rev-vdW-DF2 gives KPtSc2Te6 (R-3m) a calculated band gap of 0.0 eV.
DFT-HSE06 gives Lu2OsI2 (R-3m, no. 166) a calculated band gap of 0.0 eV.
DFT-HSE06 predicts that Na2BiSbO6 (R3, no. 146) has a calculated band gap of 3.2 eV.
G0W0 with spin-orbit coupling predicts that Zn2(AsO4)(OH) (Pnnm) has a calculated band gap of 5.1 eV.
G0W0 with spin-orbit coupling gives Ba2H3I (P-3m1, no. 164) a calculated band gap of 4.0 eV.
PBE+D3 predicts that HfNCl (Pmmn, no. 59) has a calculated band gap of 2.1 eV. As measured, HfNCl (β, R-3m) has a band gap of 3.5 eV (indirect, approximate).
DFT-HSE06 gives Ag2HgSiSe4 (Pc, no. 7) a calculated band gap of 1.4 eV.
DFT-HSE06 gives MgB2O4 (C2/c) a calculated band gap of 8.8 eV.
DFT-HSE06 predicts that NaSb (P2_1/c, no. 14) has a calculated band gap of 0.9 eV. In experiments on it, the band gap is 0.8 eV (monoclinic, approximate).
DFT-r2SCAN gives Ba4Pd3P5 (R3) a calculated band gap of 0.0 eV.
DFT-r2SCAN predicts that Ti4CO2N (R-3m, no. 166) has a calculated band gap of 0.0 eV.
HSE06+D3 predicts that matlockite-type CaHBr has a calculated band gap of 5.0 eV.